First-principles data

Calculations on Li27O13 (Fm-3m) (no spin) with DFT (r2SCAN) yield an energy of formation of -1.92 eV/atom.

Calculations on Mn7As8 (Fm-3m) with DFT (r2SCAN) yield an energy of formation of -0.33 eV/atom.

Calculations on La16YIr15O48 (P-1) with r2SCANh yield an energy of formation of -2.37 eV/atom.

Calculations on Y2MnV2Si3O12 (I41/acd) with r2SCAN+U yield an energy of formation of -3.09 eV/atom.

With DFT-PBEsol, we obtain for V14Cd3C7 (P-3m1) an energy of formation of -0.44 eV/atom.

Calculations on Nb3Al2C2 (P-6m2) with DFT (r2SCAN) yield an energy of formation of -0.45 eV/atom.

With rev-vdW-DF2, we obtain for alpha-NaFeO2-type KBiS2 an energy of formation of -0.88 eV/atom.

With DFT (r2SCAN), we obtain for K3TiS3 (Cmce) an energy of formation of -1.51 eV/atom.

With DFT (r2SCAN), we obtain for NbCoP (Pnma) an energy of formation of -0.88 eV/atom.

With DFT (r2SCAN), we obtain for P3N3F6 (Pnma) an energy of formation of -1.93 eV/atom.

With hybrid DFT (HSE06), we obtain for CaMgW2O8 (C2/m) an energy of formation of -2.50 eV/atom.

Calculations on HfTe2 (P63mc) with r2SCAN+D4 yield an energy of formation of -0.98 eV/atom.

Calculations on K7LiPb8O12 (R3) with DFT (r2SCAN) yield an energy of formation of -1.40 eV/atom.

Calculations on SmTiGe (P4/nmm) with DFT (r2SCAN) yield an energy of formation of -0.78 eV/atom.

Calculations on YBi2O4Cl (P4/mmm) with r2SCAN+U yield an energy of formation of -2.31 eV/atom.

With HSE06+D3, we obtain for InNHF (P21) an energy of formation of -1.02 eV/atom.

With r2SCAN+rVV10, we obtain for AuHg2Sn (Cmce) an energy of formation of 0.04 eV/atom.

With r2SCAN+rVV10, we obtain for Pr4PdO7 (C2/m) an energy of formation of -3.16 eV/atom.

Calculations on BiCuF8 (P-1) with HSE06+D3 yield an energy of formation of -1.57 eV/atom.

With DFT (r2SCAN), we obtain for Ba15V32Sb2O83(SeO3)15 (P1) an energy of formation of -2.30 eV/atom.

Calculations on LaCu2O4 (C2/c) with r2SCAN+U yield an energy of formation of -1.87 eV/atom.

Calculations on TiWO5 (P4/n) with r2SCAN+U yield an energy of formation of -2.58 eV/atom.

Calculations on Ba4V2O8Te (I-42d) with DFT (r2SCAN) yield an energy of formation of -2.92 eV/atom.

Calculations on CuAl (P213) with DFT (r2SCAN) yield an energy of formation of -0.17 eV/atom. In experiments on CuAl (C2/m), the formation enthalpy is -9.8 kcal/mol, or -0.212 eV/atom (298 K).

Calculations on Sc4TaN5 (Immm) with r2SCAN+rVV10 yield an energy of formation of -2.11 eV/atom.

With DFT (r2SCAN), we obtain for MgTe (P42/mnm) an energy of formation of -1.03 eV/atom. Experiment gives MgTe (wurtzite, P63mc) a formation enthalpy of -209.2 kJ/mol, or -1.084 eV/atom (298 K).

Calculations on Pt3Sn (P63/mmc) with DFT (r2SCAN) yield an energy of formation of -0.34 eV/atom. In experiments on Pt3Sn (phase not stated), the formation enthalpy is -200 kJ/mol.

Calculations on PbVO3 (P4mm) with hybrid DFT (HSE06) yield an energy of formation of -2.04 eV/atom.

With r2SCAN+rVV10, we obtain for K2VTe3O12 (R-3m) an energy of formation of -1.64 eV/atom.

Calculations on LuMg2 (P4/nmm) with DFT (r2SCAN) yield an energy of formation of -0.03 eV/atom.

With DFT (r2SCAN), we obtain for monoclinic NiP2 (C2/c) an energy of formation of -0.41 eV/atom. When it is measured, the formation enthalpy is -129.3 kJ/mol, or -0.4467 eV/atom (298 K, relative to white phosphorus).

Calculations on CaInGaO4 (Pnma) with hybrid DFT (HSE06) yield an energy of formation of -2.17 eV/atom.